DFT results

We ran r2SCAN+rVV10 on C$_{13}$H$_{15}$CuN$_{3}$O$_{5}$ (space group Pc) and found that its E_above_hull is 196 meV/atom, its cohesive energy of the solid is 4.87 eV per atom and its mass per unit volume is 1.70 g/cm3.